First-principles data

La3CuGe3 [Imm2]; r2SCAN; ΔHf -0.83 eV atom⁻¹
CaZn6 [Pnma]; r2SCAN; ΔHf -0.22 eV atom⁻¹
cesium hexachlororuthenate(IV) [Fm-3m]; r2SCAN+rVV10; ΔHf -1.62 eV atom⁻¹
La2Pd4Ge3As [P-4m2]; r2SCAN; ΔHf -0.90 eV atom⁻¹
ordered Ba0.5Sr0.5Hg2 [P6/mmm]; r2SCAN; ΔHf -0.57 eV atom⁻¹
Mg2RuRhAs2 [Ibam]; r2SCAN; ΔHf -0.54 eV atom⁻¹
Mg2Ni9P3 [C2/c]; r2SCAN; ΔHf -0.47 eV atom⁻¹
AmOBr [P4/nmm]; r2SCAN; ΔHf -2.76 eV atom⁻¹ [observed: formation enthalpy -887 kJ/mol, or -3.0644 eV/atom (298 K)]